Simulation summary

Fe5Co6Ga (space group Immm) / r2SCAN+DMFT at 600 K with a fixed double counting / resistivity's change with a tenth of the assumed scattering rate: 5 % / paramagnet's power factor at 600 K by DMFT: 0.8 μW/(cm K²) / paramagnet's electronic thermal conductivity at 600 K by DMFT: 12.4 W/(m K)